Simulation summary

Crystal, Symmetry, Functional, E_f [eV per atom]
LaRu₃Si₂, "P6/mmm, #191", r²SCAN, -0.7